Crystal  System  Theory  Remark  Result
oxygen at an interstitial site near the junction of monoclinic-phase HfO2(001) and amorphous SiO2  located 5.2 Å inside the amorphous SiO2 layer from interface 2, coordinated by 1 O + 2 Si at charge +1 and by 2 Si at charge -2  TASK  one site in one model; a metastable level in HSE06; the defect moves or rebonds away from this site; not converged with the cell's size; the same calculation in HSE06 missed its lab check  (-1/-2) charge transition level above the VBM of monoclinic HfO2 1.45 eV
aluminum nitride (AlN)  C_N-Y_Al complex, charge 0, spin 1/2, about C3v symmetry, nucleus: C with 3 Al at 1.94 Å and 1 Y at 2.22 Å, part of the defect and with the most spin  DD-PBE0 on HSE06 geometries  -  ¹³C isotropic hyperfine parameter a_iso 44.4 MHz; anisotropic ¹³C HFC A_aniso (A∥ = A_iso + 2A_aniso) 62.4 MHz; spin density integrated over the atom's Voronoi cell 0.697 electrons